HSE06 at r2SCAN's lattice run on wurtzite gallium nitride, pair made of an In-on-Ga substitution and a Li-on-Ga substitution, Cs geometry, charge q = -2 finished: average distance between the defect Li atom and 4 neighboring N atoms = 2.025 Å